First-principles data

At the DFT (PBEsol) level, FeIr₂Rh₂ (space group Cm) (remark: not the ground state) shows a mixing energy relative to FeIr₄ and FeRh₄ in the I4/m structure of -14.44 meV atom⁻¹, a Poisson's ratio (Voigt–Reuss–Hill average) of 0.258, a polycrystalline longitudinal sound velocity of 5.661 km/s, a S-wave velocity of the polycrystalline material of 3.235 km/s and a Debye temperature Θ_D from the average sound velocity of 451.6 K.